At the r²SCAN+rVV10 level, Au(001) on a CaWO4(001) (scheelite type) substrate shows a spacing of 2.55 Å.

According to r²SCAN+rVV10, CuPd(110) on a WO3(010) (monoclinic tungsten trioxide type) substrate has a spacing of 1.55 Å.

According to r²SCAN+rVV10, Sn(100) on a Zr-ended SrZrO3(101) (orthorhombic perovskite type) substrate has a spacing of 2.68 Å.

At the r²SCAN+rVV10 level, Ti(0001) on AlF3(10−10) (rhombohedral trifluoride structure) (remark: the interface didn't stay intact) shows a spacing of 1.25 Å.

At the r²SCAN+rVV10 level, Nb(110) on Nb2O5(100) (B-type pentoxide structure) shows a spacing of 1.14 Å.

According to r²SCAN+rVV10, Ag(001) on a MgAl2O4(001) (spinel type) substrate has a spacing of 2.54 Å.

According to r²SCAN+rVV10, Ni(001) on a GeO2(110) (rutile structure) substrate has a spacing of 1.66 Å.

At the r²SCAN+rVV10 level, Au(001) on a Ti-ended Ti5Si3(0001) (Mn5Si3 type) substrate shows a spacing of 1.05 Å.

At the r²SCAN+rVV10 level, Zn(0001) on a WO3(001) (monoclinic tungsten trioxide type) substrate shows a spacing of 2.18 Å.

According to r²SCAN+rVV10, Mo(110) on a HfO2(−111) (baddeleyite structure) substrate has a spacing of 1.54 Å.

At the r²SCAN+rVV10 level, Rh(111) on a Ga2O3(11−20) (corundum structure) substrate shows a spacing of 1.84 Å.

At the r²SCAN+rVV10 level, Cu(111) on TiC(110) (rock salt structure) shows a spacing of 1.81 Å.

According to r²SCAN+rVV10, Ti(0001) on SnO(001) (litharge structure) has a spacing of 2.25 Å.

According to r²SCAN+rVV10, Al(001) on a VSi-ended V3Si(001) (A15 type) substrate has a spacing of 1.95 Å.

According to r²SCAN+rVV10, Nb(110) on a LaInO3(010) (orthorhombic perovskite type) substrate (remark: the interface didn't stay intact) has a spacing of 1.31 Å.

According to r²SCAN+rVV10, Cu3Au(111) on a GaN(11−20) (wurtzite type) substrate has a spacing of 2.07 Å.